Calculated properties

formula	symmetry	system	functional	result
Zn3Be2Se2Te3	Cm, no. 8	substitutional Bi impurity at the Te site (site 2 of 3), 1-in-9 replacement	PBE0	calculated gap between filled and empty levels 0.000 eV
ordered MgSn0.5Si0.5N2 (100) surface	I-4, no. 82	t_film = 4.7 Å	DFT-HSE06	calculated band gap 1.83 eV